Calculated properties

At the PBE0-D3(BJ)//ωB97X-D3(BJ) level, the gas-phase dissociative electron attachment e⁻ + Ti(NMe2)3(O2CH) → Ti(NMe2)2(O2CH)⁻ + NMe2 (remark: not checked against measurements; a ground state's spin is unsure) shows a reaction threshold energy from thermochemistry at 0 K of 2.65 eV.
At the RPBE//r2SCAN+rVV10 level, the removal of one surface atom as NH3(g) on rearranged configuration of a-Si3N4 with surface NH2 and NH after HF adsorption at 3.4 molecules/nm² (periodic surface cell, 1.16 nm² in area) (remark: not checked against measurements; a rebuilt layer, which a real surface needn't reach; an upper bound; one patch of a glass that a learned potential made; the starting surface has a lower form) shows a removal energy at the easiest site found, with any ligands taken from the surface of 1.01 eV.
According to DLPNO-CCSD(T)/CBS//B3LYP-D4 plus ωB97M-V/SMD solvation, the aqueous cleavage of the Si-H bond of SiH(SiH3)(OH)-H (a cluster model of silicon) by HF (3 further explicit waters, etchant at 1 mol/L, associative path) (remark: this method missed its lab check; the change with temperature is unreliable) has a log10 of the pseudo-first-order Eyring rate constant per bond in s⁻¹ at 80 °C and 1 mol/L etchant of 0.7.
According to HSE06, interstitial Ni in Ga3AlP4 in P-43m (an ordered alloy) (remark: a lower state may be missing; less sure for a partly filled d or f shell; this method missed its lab check) has a charge-state transition level (+/0) referenced to the VBM of 1.00 eV and a charge-state transition level (+/0) under the CBM of 1.29 eV.
According to HSE06 on r2SCAN geometries, an O atom (bonded to 3 In and 1 Zn; 3.96 Å from the defect) at an O vacancy with one H 2.1 Å away (charge -1; as H on metal; the missing O was bonded to 3 In and 1 Zn; the metals nearest to the vacant site are In at 1.6 Å, In at 1.8 Å, Zn at 2.4 Å, In at 2.8 Å and In at 3.5 Å) in amorphous In-Ga-Zn oxide (In:Ga:Zn = 10:1:1) (remark: such values missed their lab check; a learned potential made the glass; it may ionize in a larger cell; metals trap two of the electrons, and in HSE06 such forms are almost never as stable as charge +1; the sign means little, as η is near 1) has an oxygen-17 quadrupolar coupling C_Q of -1.60 MHz.
According to r²SCAN, magnesium-doped InAlP2 (P-4m2) containing 3.4×10²⁰ cm⁻³ of substitutional Mg_Al (3.12% of that sublattice) (ordered alloy, periodically repeated neutral dopants, lattice constants fixed at the undoped r2SCAN values, no SOC) (remark: not checked against measurements) has a band velocity at the Fermi surface normalized to the undoped band's (corrected for the dopant array's band folding) of 0.97, a spectral weight retained by the unfolded band at E_F of 90 %, a proportion of the band's wavefunction weight on Mg sites at E = E_F of 0.3 % and a host band weight on the substitution site before doping (at the Fermi surface) of 0.2 %.
According to PBEsol ΔSCF on r2SCAN+rVV10 geometries, a C atom (in C2H6N; bonded to 3 H and N, and to Ta of the surface; one of 2 alike) of reacted SiMe2(NMe2)2 (split into C4H12NSi (on Ta) and C2H6N (on Ta)) on bare θ-TaN(0001), ending in Ta (coverage 1.12 per nm²) (remark: not checked against measurements; the surface is metastable, as it has a lower form; other products may be lower) has a work-function-corrected C 1s BE shift (adsorbate-free surface Φ added) relative to C bonded to 3 H and N in gas-phase Me2Si(NMe2)2 of -0.10 eV.
At the r2SCAN+rVV10 level, an Al atom (in C4H10Al; bonded to 2 C, and to 2 F of the surface) of reacted AlEt3 (split into C4H10AlF (with F from the slab, on F) and C2H5 (on Si)) on F-covered Si(100)-p(2×1) with all dimers doubly occupied (one F per dimer Si) (coverage 0.85 × 10¹⁴ cm⁻²) (remark: other products may be lower) shows a smallest bonded Al–C distance of 1.94 angstrom, a longest Al-C bond distance of 1.95 angstrom, a closest Al–F contact distance to the surface of 1.73 angstrom, a max. Al-F bond length (adsorbate-substrate) of 2.03 angstrom and a height h above the top non-H atom of the adsorbate-free slab of 0.6 angstrom.
At the r2SCAN+rVV10 level, wurtzite AlN co-doped with In (12.5% of cation sites) and Y (12.5% of cation sites) (cell relaxed to zero stress, single Al36In6Y6N48 SQS, lowest-energy polarization inversion path found with no imposed uniformity, 48 f.u.) (remark: not checked against measurements) shows a polarisation switching barrier of 78.2 meV per formula unit.
According to DD-PBE0 on HSE06 geometries, the Hg_Hf defect in monoclinic hafnium oxide (charge -1, spin 1/2, about C1 symmetry, nucleus: Hf with 7 O at 2.05 to 2.26 Å, 2.08 Å from the atom with the most spin) (remark: the isotropic part lacks core polarization) has an isotropic hyperfine coupling constant of ¹⁷⁷Hf of -15.0 MHz and a ¹⁷⁷Hf anisotropic hyperfine parameter b (A∥ = a + 2b) of 1.25 MHz.
At the r²SCAN level, an O atom (bonded to 3 In and 1 Zn; 2.53 Å from the defect) at an O vacancy holding two H (charge +2; as one H on metal and a hydroxyl; the missing O was bonded to 2 In and 1 Ga; nearest metals In at 2.0 Å, In at 2.1 Å, Ga at 2.8 Å, Ga at 3.0 Å and Ga at 3.4 Å) in In-Ga-Zn oxide (amorphous, 3:2:1 metal atomic ratio) (remark: not checked against measurements; a learned potential made the glass; without the cell's charged background, about 0.2 eV higher per unit of positive charge; with the core hole its sign may differ) shows an O 1s binding energy shift in the initial-state approximation, relative to the O mean in the pristine film of -0.04 eV and a change in the atom's initial-state O 1s binding energy on introducing the defect of 0.21 eV.
At the PBEsol level, Na/Y co-doped zinc-blende ZnO (4.17% Na and 4.17% Y, as fractions of cation sites) (fully relaxed, single Zn44Na2Y2O48 SQS) (remark: not checked against measurements) shows an a of 4.590 angstrom.
According to r2SCAN with HSE06 band edges, Be on Ge's site in α-quartz GeO2 in P3121 (in the growth that favours it most, with chemical potentials relative to the elements of -4.99 eV for Be and -3.08 eV for Ge) (remark: not converged with the cell's size; an unsure finite-size correction; not checked against measurements) has a charge-state +4 formation energy (E_F at the VB maximum) of 0.29 eV.
According to a mean-field microkinetic model on rev-vdW-DF2 (worse than guessing on published processes), thermal ALD of Mo on Mo(321) from Mo(PhEt)2, then NH3 (doses: 10 Pa for 2 s then 100 Pa for 10 s, with 5 s purges, PhEt: ethylbenzene) (remark: this model missed its lab check; every site acts as a step edge in the model; the precursor already loosens a ligand as it lands; the model has no sink for the precursor's carbon, so any that stays limits growth; saturation is unsure, as dense layers rebuild the surface; no growth of Mo, with solid MoN favoured; that may be false, as this functional puts deposition too far uphill; the lack of growth may be false, as a ligand can't leave in the model) has a net growth per cycle (GPC) of Mo at 100 °C of 0.00 atoms/nm².
According to r2SCAN+rVV10 with HSE06 band edges, Ru on Bi's site in rhombohedral Bi2Te3 in R-3m (in the growth that favours it most, with chemical potentials relative to the elements of -0.34 eV for Ru and 0 eV for Bi) (remark: not checked against measurements) has a charge-state +1 formation energy (E_F at the VB maximum) of 1.67 eV, a charge-state 0 formation energy (E_F at the VB maximum) of 1.80 eV, a charge-state -1 formation energy (E_F at the VB maximum) of 2.16 eV, a charge-state -3 formation energy (E_F at the VB maximum) of 4.31 eV and an E_form (E_F at midgap) of 1.74 eV.
At the DD-PBE0 on HSE06 geometries level, a F_O-Al_Sn pair in rutile tin dioxide (charge +1, spin 1/2, about Cs symmetry, nucleus: O with 1 Al at 2.04 Å and 2 Sn at 2.24 Å, with the most spin) shows an isotropic ¹⁷O hyperfine constant A_iso of -53.3 MHz, an anisotropic ¹⁷O hyperfine coupling constant b (A∥ = a + 2b) of -128 MHz, a ¹⁷O quadrupolar coupling constant C_Q of -12.8 MHz and an integrated spin magnetization in the atom's Voronoi volume of 0.870 electrons.
At the rev-vdW-DF2 level, the reaction Ni(CH2CHCH2)(Cp)* → Ni(Cp)* + CH2CHCH2* on Si-terminated NiSi2(111) precovered with 7.8 Cl per nm² (slab area 1.15 × 10⁻¹⁴ cm² per cell) (remark: this method missed its lab check on clean surfaces' barriers; the surface itself rearranges; the layer rearranges into a higher form than its reference, and a lower one may exist; it binds differently on the clean surface) shows a change in apparent activation energy relative to the clean surface, both measured from the gas phase of 2.56 eV.
At the PBEsol level, anti-site disordering in cubic ScAl in Pm-3m, No. 221 (LRO parameter η = 0.00 (η = 1 perfectly ordered, η = 0 random), spins initialized parallel) (remark: the lattice partly rebuilt itself on relaxing; a cell changed shape, which a film might not allow; relaxed without spin) shows an average local moment magnitude of 0.00 Bohr magnetons and a highest absolute value of the atom-resolved magnetic moments m_i of 0.02 Bohr magnetons.
According to DD-r2SCAN, the Ti_Hf defect in zircon-type hafnium silicate (M_tot = 1 μ_B at q = -1, M_tot = 2 μ_B at q = -2) (remark: such values missed their lab check) has a PL FWHM (0 K, hole capture, initial charge -2) of 0.58 eV.
According to ωB97M-V//ωB97X-D3(BJ), the gas-phase dissociation TaO(OH)(OtBu)2⁺ → TaO(OtBu)2 + OH⁺ (remark: not checked against measurements) has a ΔE_diss(0 K) of 9.28 eV.
At the ωB97M-V/SMD//B3LYP-D4 level, the oxidation of the Si-Si bond in the silicon cluster model SiH2F-SiH3 by aqueous H2O2/HF (3 additional explicit water molecules, 1 M preassociated etchant, single-step oxidation) (remark: this method missed its lab check) shows a contribution of the gas-phase electronic energy to Δ‡G at T = 25 °C of 60.7 kJ/mol, a continuum solvation contribution to ΔG‡ at 25 °C of -34.2 kJ/mol, a contribution of the zero-point energy change to the free energy of activation at 25 °C of 1.3 kJ/mol, a thermal enthalpy contribution to the Gibbs free energy of activation at 25 °C of 0.3 kJ/mol and a −TΔS‡ at 25 °C of 48.4 kJ/mol.
At the optB88-vdW//rev-vdW-DF2 level, the reaction SiH3Cl* → SiH2Cl* + H* on Si-terminated tetragonal MoSi2(112) precovered with 3.6 (Cp) per nm² (slab area 1.65 × 10⁻¹⁴ cm² per cell) (remark: the same calculation in rev-vdW-DF2 missed its lab check on clean surfaces' barriers; the layer rearranges into a higher form than its reference, and a lower one may exist; the search may have missed a lower arrangement of the layer; the clean surface's cell may differ in width; it binds differently on the clean surface) shows a change in apparent activation energy relative to the clean surface, both measured from the gas phase of 0.55 eV.
According to HSE06 on r2SCAN geometries, a Zn atom (bonded to 4 O; 3.58 Å from the defect) at an O vacancy (charge +2; the missing O was bonded to 2 In and 2 Zn; nearest metals Zn at 2.1 Å, In at 2.2 Å, In at 2.6 Å, Zn at 2.8 Å and Zn at 3.1 Å) in In-Ga-Zn oxide (amorphous, 5:1:6 metal atomic ratio) (remark: such values missed their lab check; a learned potential made the glass) has a C_Q(⁶⁷Zn) of 17.0 MHz.
According to LAK on r2SCAN geometries, an In atom (bonded to 6 O; 3.59 Å from the defect) at an O vacancy with one H 3.4 Å away (charge -1; as H on metal; the missing O was bonded to 1 Ga and 2 Zn; the metals nearest to the vacant site are Zn at 1.6 Å, Zn at 1.7 Å, Zn at 2.1 Å, Zn at 2.2 Å and Zn at 3.3 Å) in In-Ga-Zn oxide (amorphous, 1:1:4 metal atomic ratio) (remark: such values missed their lab check, which had only other elements; a learned potential made the glass; it may ionize in a larger cell; metals trap two of the electrons, and in HSE06 such forms are almost never as stable as charge +1; includes a lasting rearrangement of the glass) has a nuclear quadrupole interaction constant C_Q(¹¹⁵In) of 207 MHz.
At the r²SCAN level, the R3m phase of InGaZnO4 with tungsten impurities occupying 4% of the indium lattice sites (4.9×10²⁰ per cm³) (Ga and Zn each in their own layers, supercell of neutral dopants, lattice constants from undoped r2SCAN, 3m dopant site, SOC not included) (remark: not checked against measurements; one dopant per cell can't show mixed charge states; dopant states pin the Fermi level, so the carrier count is an estimate) shows a free electrons per dopant of 0.72.
At the r²SCAN level, Ag impurity at the Σ9 (114)[1-10] symmetric tilt grain boundary in face-centered cubic Rh (in the boundary plane on an Rh site, 1 solute per 1.23 nm²) (remark: this method missed its lab check) shows a segregation energy from substitutional solution in bulk rhodium (negative when the solute is bound) of -0.26 eV.
At the r2SCAN-D4//ωB97X-D3(BJ) level, the product complex of the gas-phase ligand exchange Al(CH3)2Cl + BCl3 → Al(CH3)Cl2 + BCl2CH3 (singlet) (remark: not checked against measurements) shows a H(298 K) − ΣH(free reactants, 298 K) of -139.7 kJ/mol.
According to PBE0-D3(BJ)/SMD//B3LYP-D4, the aqueous oxidation of the Si-Ge bond of SiH2-Ge on an edge of a ten-atom cage cut from silicon and capped with H, as on a (100) face, with Si elsewhere (a cluster model of SiGe) by HO2⁻ (3 more waters included explicitly, 1 mol dm⁻³ etchant, oxidation proceeds stepwise) (remark: this method missed its lab check; the change with temperature is unreliable; ωB97M-V's barriers for Ge and SiGe are far above those from measured etch rates) has a log10 of the pseudo-first-order Eyring rate constant per bond in s⁻¹ at 80 °C and 1 mol/L etchant of 4.3.
According to r²SCAN, a Li_i-Zn_Ga pair in ZB gallium arsenide (minimum-energy configuration at every charge state) has a lowest principal elastic dipole moment at charge 0 (positive sign: defect expands the lattice) of 2.9 eV, an intermediate eigenvalue of the elastic dipole tensor in charge state 0 (positive for lattice expansion) of 3.0 eV and a maximum eigenvalue of the elastic dipole tensor P_ij for q = 0 (positive = expansive) of 3.2 eV.
According to binary-encounter-Bethe (BEB) theory on G0W0 levels//ωB97X-D3(BJ), gaseous GaH3(OH2) (name: aquatrihydridogallium) (remark: not checked against measurements) has a Maxwellian electron-impact ionization rate coefficient at T_e = 2 eV of 2e-16 m³/s, a Maxwellian electron-impact ionization rate coefficient at T_e = 3 eV of 1.6e-15 m³/s, a Maxwellian electron-impact ionization rate coefficient at T_e = 5 eV of 1e-14 m³/s and a Maxwellian electron-impact ionization rate coefficient at T_e = 10 eV of 5e-14 m³/s.
At the transition-state theory on r2SCAN+rVV10 level, a single Zr adatom on monolayer 1T-HfS2 (remark: this method missed its lab check on barriers; may depend on the cell and k-mesh; assumes that the spin changes freely along the path) shows a hop frequency per pathway in the easiest direction at 25 °C of 4.9e-06 s⁻¹, a hop frequency per pathway in the easiest direction at 100 °C of 0.020 s⁻¹, a hop frequency per pathway in the easiest direction at 250 °C of 250 s⁻¹ and a hop frequency per pathway in the easiest direction at 400 °C of 48000 s⁻¹.
At the PBEsol level, polar orthorhombic (Pca21) HfO2 with Al on 6.25% of the cation sites and H on 3.12% of the anion sites (stress-free, one quasi-random Hf30Al2O62H2 cell, uniform polarization reversal with the polar and spacer layers swapping roles) (remark: the same calculation in r2SCAN+rVV10 missed its lab check; another path to the same state is lower; real films switch at far lower fields) shows an ideal coercive field from the steepest point of the switching energy profile, forward of 16.7 MV/cm and an intrinsic coercive field for backward switching, from the steepest slope of the energy path of 11.8 MV/cm.